Calculated properties

Compound & System & Functional & Remark & Soft TO mode frequency for E ∥ a [cm-1] & b-axis soft-mode frequency [cm-1] & Frequency of the c-polarised soft phonon [cm-1] & Ratio of the soft-mode dielectric strength to the ionic permittivity along a & Ratio of the soft-mode dielectric strength to the ionic permittivity along b & Soft-mode fraction of the ionic dielectric tensor component ε_ion,cc \\
\hline
rutile TiO2 supercell (16 formula units) with 1 Dy and 1 Ta substituting for Ti atoms & lowest-energy arrangement identified, zero stress, space group Cm (No. 8), axes of the ideal rutile cell with a ≤ b & DFT-PBEsol & the same calculation in r2SCAN+rVV10 missed its lab check; the rutile cell can't hold a distortion that may lower it; functionals disagree on how polar it is; undoped rutile TiO2 comes out much too soft & 39 & 39 & 65 & 0.19 & 0.19 & 0.28 \\
SrZrO3 (perovskite) with vacancy concentrations of 1/8 V_Zr and 2/8 V_O per formula unit & stress-free P1 cell, most stable ordering found, pseudocubic frame with a ≤ b ≤ c & DFT-PBEsol & the same calculation in r2SCAN+rVV10 missed its lab check; the perovskite cell is partly reconstructed & 227 & 219 & 204 & 0.12 & 0.15 & 0.14 \\
NaTaO3 (perovskite) & pseudomorphic (001) layer, equibiaxial strain +2%, crystal symmetry P1, pseudocubic axis convention a ≤ b & r²SCAN+rVV10 & this method missed its lab check; the cell is polar, so this may be a frozen ferroelectric's response; its force constants are noisier than usual; r2SCAN+rVV10 missed a lab check of how strain shifts anatase's soft mode; the soft mode is very sensitive to the pseudopotentials & 76 & 40 & 130 & 0.44 & 0.73 & 0.40 \\